{"formula": "Zr(NMe2)4 adsorbed on hydroxylated rutile SnO2(110), with 4.7 terminal OH and 4.7 bridging OH per nm²", "case": "associative (non-dissociative) adsorption at 0.78 nm⁻²", "xc": "r2SCAN+rVV10", "remark": "the gap nearly closes, so it's sensitive to the cell and method; at best metastable, as a reacted form is lower in r2SCAN+rVV10", "shortest interfacial Zr-O bond, adsorbate Zr to substrate O [Å]": 2.27, "shortest O-H···N hydrogen bond length, from surface H to acceptor N [Å]": 2.00, "largest-magnitude change in Zr-N bond length on adsorption (signed) [Å]": 0.139, "largest-magnitude change in C-N bond length on adsorption (signed) [Å]": -0.012}
{"formula": "ZrCp(NMe2)3 adsorbed on Mo(110), with half a layer of O in threefold hollows (2×1)", "case": "coverage 0.89 per nm², intact", "xc": "rev-vdW-DF2", "remark": "at best metastable, as a reacted form is lower in r2SCAN+rVV10", "shortest interfacial Zr-O bond, adsorbate Zr to substrate O [Å]": 2.18}
{"formula": "Zr(NMe2)4 adsorbed on W(110), with half a layer of O in threefold hollows (2×1)", "case": "coverage 0.88 per nm², intact", "xc": "rev-vdW-DF2", "remark": "partly dissociated, with a bond stretched by over 18%", "shortest interfacial Zr-O bond, adsorbate Zr to substrate O [Å]": 2.23}